Calculated properties

Q: What does RPBE on rescaled r²SCAN geometries give for an unsupported (110) film with a thickness of 1.09 nm, made of Ir (Fm-3m, #225) (8 atomic layers, with 9.5 Cl atoms/nm² adsorbed in an ordered layer on the top face, 300 K, current along [1-10]) (remark: not checked against measurements; functionals differ widely on its moments; the adsorbed atoms are so close that they probably repel and overlap)?
A: The Sharvin conductance per unit width is 20.8 G₀/nm, the ballistic conductance per unit cross-sectional area is 1.46 ×10¹⁵ S/m², the ballistic conductance per area normalized to the bulk value is 0.735 and the bulk-normalized conductivity (CRTA, same τ as bulk) is 0.506.